DFT results

When Hg3SSe2 (space group P3m1) is calculated with HISS, the atomic volume is 27.6 Å3/atom.
We ran hybrid DFT (HSE06) on Mg2PN3 (space group Cmc21) and found that its ΔEf is -1.08 eV per atom.